First-principles data

crystal	symmetry	theory	formation energy [eV/atom]	measured
Al₈InAg₁₆B₇S₃₂	I4̄, No. 82	B3LYP	-0.68	-
AlPt₁₅Si₂₄	P3m1, No. 156	r²SCAN	-0.48	-
vanadium nitride	I4/mmm, No. 139	r²SCANh	-1.36	VN (Fm-3m): formation enthalpy = -217.2 kJ/mol, or -1.126 eV/atom (298 K)
Ga₂₄GeSi₇C₈N₂₄	Cm, No. 8	r²SCANh	-0.59	-
WSrN₃	C2/c, No. 15	r²SCAN	-0.63	-
CrSbSe₄	P2/m, No. 10	r²SCAN+rVV10	-0.47	-
RbBiZnTe3	Cmcm	HSE06+D3	-0.64	-
Mo₇Nb₈MgO₃₂	Cm, No. 8	r²SCAN+U	-2.63	-
MoMn3B4	Pm	r²SCAN	-0.45	-
Li12MgFe3(HPO4)4(PO4)4	P-1	r²SCAN+U	-2.38	-
IrRu₃	P6₃/mmc, No. 194	r²SCAN	-0.06	-
RhCu₂O₅	C2/c, No. 15	r²SCAN	-0.66	-
Al₃ZnHf₂	R3̄m, No. 166	r²SCAN	-0.50	-
Mn2Co3Ga	Immm	r²SCAN	-0.18	-
calcite-type vanadium borate	-	r²SCAN+U	-2.64	-
Ru₁₁RhO₄₈	C2, No. 5	r²SCAN+rVV10	-0.62	-